Compound; System; Functional; Remark; Energy relative to the bulk rutile (P42/mnm) phase [meV per cation]; Energy of the crystal that it was cut from relative to the bulk rutile (P42/mnm) phase [meV per cation]
a free-standing (112) film of 10 cation layers cut from anatase (I41/amd) TiO2; bare; LDA on r²SCAN+rVV10 geometries; "not checked against measurements; these methods wrongly put other TiO2 phases below rutile"; 162.5; -35.8